DFT results

1. monoclinic ZrO2 (P21/c), C on O's site next to Si on Zr's site, charge +1, spin 1/2, on the O site with 4 Zr at a mean 2.21 Å, about C1 symmetry, nucleus: Zr with 7 O at 2.02 to 2.41 Å, 3.39 Å from the atom with the most spin: PBEsol on HSE06 geometries (remark: this charge is never the stable one; the isotropic part is numerically unsure by about 3 MHz; the isotropic part lacks core polarization) isotropic ⁹¹Zr hyperfine coupling a -6.92 MHz